Calculated properties

NO/θ-CuAl₂(001) (Al-terminated) | rev-vdW-DF2 (remark: some starts fell apart, so it may be short-lived) | zero-point energy change on adsorption: 0.05 eV | net Bader charge on the adsorbate: -2.28 e | work function change on adsorption (one adsorbate per 1.46 nm²): 0.35 eV | highest harmonic wavenumber of the adsorbate: 769 cm-1
NH3 adsorbed on W(110) | rev-vdW-DF2 | zero-point energy change on adsorption: 0.1 eV | net Bader charge on the adsorbate: 0.07 e | work function change on adsorption (one adsorbate per 1.14 nm²): -0.75 eV | highest harmonic wavenumber of the adsorbate: 3426 cm-1
Cl atom adsorbed on the Al-terminated Al₃Ti(110) surface | rev-vdW-DF2 | zero-point energy change on adsorption: 0.02 eV | net Bader charge on the adsorbate: -0.88 e | work function change on adsorption (one adsorbate per 1.4 nm²): 0.13 eV | highest harmonic wavenumber of the adsorbate: 223 cm-1
SiBr2 adsorbed on Si-terminated NbSi2(10-12) | rev-vdW-DF2 | zero-point energy change on adsorption: 0.03 eV | net Bader charge on the adsorbate: -0.34 e | work function change on adsorption (one adsorbate per 1.53 nm²): -0.03 eV | highest harmonic wavenumber of the adsorbate: 444 cm-1